Computed values

ordered ZnS$_{0.5}$Se$_{0.5}$ (space group R3m) by DFT (LDA) → theoretical minimum direct band gap 1.250 eV